DFT results

DFT (r2SCAN) run on Ag2AlBSe4 (I-4), (103) facet finished: specific surface energy = 0.40 J m⁻²
DFT (r2SCAN) run on GeRuSc (P-62m) finished: G = 90 GPa, elastic modulus = 228 GPa
r²SCAN+rVV10 run on MoO2 (P63/mmc) finished: G = 62 GPa, elastic modulus = 156 GPa
G₀W₀@r²SCAN run on MgHf3N4 (Pm-3m) finished: hot-electron lifetime at 2 eV (G0W0) = 9.3 fs, mean free path for inelastic scattering of 2 eV electrons at the G0W0 level = 7.2 nm, mean free path for inelastic scattering of 5 eV electrons at the G0W0 level = 1.5 nm, G0W0 quasiparticle lifetime of holes 2 eV below the Fermi level = 6.0 fs, G0W0 hole inelastic mean free path at 2 eV = 5.0 nm
hybrid DFT (HSE06) run on full-Heusler BiLi2Tl (remark: without spin-orbit coupling) finished: theoretical bandgap energy = 0.00 eV
hybrid DFT (HSE06) run on AsGa2Ir3Li3ScTa2 (Imm2) finished: atomic volume = 14.5 Å³/atom
DFT (r2SCAN) run on Cu3In2GaSe6 (C2) finished: κ_L along a at 300 K (BTE, r2SCAN) = 5.40 W/m-K, phonon thermal conductivity along b at 300 K from r²SCAN Boltzmann transport calculations = 5.76 W/m-K, lattice thermal conductivity κ_L in the c direction at 300 K from the phonon BTE with the r2SCAN functional = 5.63 W/m-K, thermal-conductivity-weighted median phonon mean free path at 300 K from r2SCAN BTE calculations = 221.2 nm, direction-averaged phonon thermal conductivity of the isotopically pure crystal at 300 K from the Boltzmann transport equation with r2SCAN = 5.62 W/m-K, Γ_4ph/Γ_total of heat-carrying phonons (r2SCAN, 300 K) = 16 %
DFT (r2SCAN) run on AgCd7Ga27Al5N32 (P3m1), (0001) surface finished: specific surface energy = 0.46 J m⁻²